RPBE//rev-vdW-DF2 run on CH2NH* → CH2* + NH* on the Si-terminated TiSi(210) surface (b < c < a) (remark: not checked against measurements) finished: reaction energy at infinite separation of the adsorbed species = -0.95 eV
ωB97M-V//ωB97X-D3(BJ) run on gas-phase dissociative ionization e⁻ + IrMe(CO)3 → Ir(CO)3 + CH3⁺ + 2 e⁻ (remark: not checked against measurements) finished: thermodynamic threshold energy at 0 K = 12.60 eV
HSE06 run on MgO (magnesium oxide), Rh_Mg defect (remark: less sure for a partly filled d or f shell; the host's gap may be too narrow) finished: (2+/+) charge transition level above the VBM = 0.66 eV, (2+/+) charge transition level below the CBM = 5.88 eV, (+/0) charge transition level above the VBM = 3.71 eV, (+/0) charge transition level below the CBM = 2.83 eV, (0/-) charge transition level above the VBM = 4.46 eV, (0/-) charge transition level below the CBM = 2.08 eV
scalar-relativistic r2SCAN run on isolated neutral Cr–Rh atom pair, ΔE = E_pair − ΣE_atom, lowest electronic state identified (remark: not checked against measurements) finished: E_int at R = 0.25 Å = 10993.1 eV, E_int at R = 0.3 Å = 7147.5 eV, E_int at R = 0.35 Å = 4787.5 eV, E_int at R = 0.4 Å = 3340.2 eV, E_int at R = 0.45 Å = 2394.4 eV, E_int at R = 0.5 Å = 1759.4 eV